Crystal	Symmetry	System	Method	Remark	Result	observed
rutile plumbic oxide(110)	-	thickness t = 14.1 Å	DFT-HSE06	-	conduction band minimum below the vacuum level 7.76 eV	-
In2S (diindium sulfide)	R-3m	point defect v_S^0, 24-atom supercell, In-rich conditions	DFT-r2SCAN	doubtful: it includes the strain energy of another functional's geometry	defect formation enthalpy ΔH_f 0.58 eV	-
NiC2O4	P21/c	Cu substituting for Ni, 1 in 4	DFT-PBEsol	not the ground state; doubtful	largest single-site spin moment (m_max) 1.563 μ_B	-
Ca2Pd3Bi	R-3m	neutral Pd-on-Bi antisite, 24-atom cell	mBEEF	-	density of states N(E) averaged over approximately E_F ± 0.4 eV 0.410 states/eV per atom	-
CaCu6As2	P4/mmm	point defect v_As^0, 36-atom supercell, elemental reference states	DFT-PBEsol	-	defect formation enthalpy ΔH_f 1.28 eV	-
zinc blende magnesium selenide	-	point defect Sn_Mg, substituted fraction x = 1/27	DFT-r2SCAN	-	energy of substitution 3.18 eV	-
ordered InP0.2As0.2Sb0.6(010)	Imm2	thickness t = 8.9 Å	optPBE-vdW	-	conduction band minimum below the vacuum level 4.26 eV	-
TiGeO4	P21212	point defect v_O^0 (next to 1 Ge and 2 Ti), 24-atom supercell, elemental reference states	DFT-PBEsol	-	defect formation enthalpy ΔH_f 5.08 eV	-
2H-YCuO2	P63/mmc	Sb substituting for Y, 1 in 8	TPSSh	-	calculated widest DOS gap near the Fermi level E_F 3.073 eV; calculated HOMO-LUMO energy gap ΔE_HL 3.073 eV	undoped YCuO2 (phase not stated): optical gap = 3.5 eV
Y3ScIr4(110)	P4/mmm	thickness t = 4.6 Å	DFT-HSE06	doubtful: it includes the strain energy of another functional's geometry	surface formation energy 1.46 J m-2	-
Y3Sc3AsS5	Cm	-	DFT-PBEsol	-	cell volume per atom 19.3 Å³ per atom	-
NiTe (nickel monotelluride)	R3m	point defect S_Te, substituted fraction x = 1/15	DFT-PBEsol	-	energy of substitution -0.08 eV	-
HfAuAl	P-6m2	-	PET-OMat-S (machine-learned potential)	-	single-crystal elastic constant C44 62.43 GPa; Voigt-Reuss-Hill Poisson ratio ν_VRH 0.281; longitudinal wave speed c_L in a polycrystal 4.188 km/s; polycrystalline shear wave velocity 2.310 km/s; Debye temperature from elastic constants 291.3 K	-
La5YIn6	C2/m	point defect v_La^0 (site 1 of 3), supercell of 24 atoms	DFT (LDA)	-	density of states N(E) averaged over approximately E_F ± 0.4 eV 0.889 states/eV per atom	-
Ni2InTe(100)	Pbcm	thickness t = 7.9 Å	DFT-HSE06	-	electron work function 4.44 eV	-
ordered Cd0.5Zn0.5S(010)	Cm	thickness t = 3.9 Å	DFT-HSE06	-	surface formation energy 0.33 J m-2	-